Simulation summary

Calculations on Co6W7 (space group R-3m, no. 166) (biaxially strained by -1.2% in the (10-10) plane) with EAM (force field) yield a strain energy E_s of 4.785 meV atom⁻¹ and a direction-averaged in-plane stress σ_ip (positive for tension) of -4.579 GPa.